Crystal; Symmetry; System; Functional; E − E(P3m1 order, 12% unlike pairs) [meV/atom]
ZrCr2MoN4; P-3m1; P3m1 order with 25% unlike pairs; MACE-MPA-0 (machine-learned potential); 26.64
In₄S₂SeTe; P3m1; P3m1 order with 25% unlike pairs; PBE+D3(BJ); 0.803
MoN₂W; P6₃/mmc; -; PET-OMat-S (machine-learned potential); -45.21